tetragonal (P42/nmc) HfO2 with K on 6.25% of the cation sites and compensating vacancies on 4.69% of the O sites, stress-free, one quasi-random Hf30K2O61 cell | r2SCAN (remark: the same calculation in r2SCAN+rVV10 missed its lab check; the tetragonal cell is distorted, and is tetragonal only on average; the cell is held, and may deform if free) | average clamped static dielectric constant: 31.9 | smallest principal value of εr^S (static): 22.9 | middle principal static relative permittivity at fixed strain: 26.2 | maximum principal value of the clamped static dielectric tensor (constant strain): 46.6